Task: estimate the r2SCAN+rVV10 result for half-Heusler TiPtGe [F4̄3m, cubic].
Answer: bulk modulus K 172 GPa

Q: What does Kwant, on bands from HSE06 with spin-orbit coupling give for triclinic Cs₂PbO₂ [P1̄, triclinic] (remark: or less)?
A: The peak forward tunneling current density is -6 log₁₀ of A/cm².